DFT results

| formula | system | theory | result |
|---|---|---|---|
| Ti(CH3CH(CH3)O)3(NH2) adsorbed on N/Ti-terminated TiN(100) | - | rev-vdW-DF2 | net Bader charge on the adsorbate -0.73 e; work function change on adsorption (one adsorbate per 1.34 nm²) -0.67 eV; highest harmonic wavenumber of the adsorbate 3467 cm-1 |
| disilazane adsorbed on α-cristobalite SiO2(101) with 4.9 single silanols per nm² | coverage 0.61 per nm², intact | r²SCAN+rVV10 | net Bader charge on the adsorbate 0.07 e; vacuum level shift on adsorption -0.09 eV |
| Zn(hfac) adsorbed on Rh(111) | hfac: hexafluoroacetylacetonate | rev-vdW-DF2 | net Bader charge on the adsorbate -0.54 e; work function change on adsorption (one adsorbate per 1.57 nm²) 0.03 eV; highest harmonic wavenumber of the adsorbate 3052 cm-1 |
| 1,3-dimethylimidazol-2-ylidene adsorbed on bare W(110) | coverage 0.88 per nm², intact | r²SCAN+rVV10 | net Bader charge on the adsorbate -1.21 e; work function change on adsorption -1.36 eV |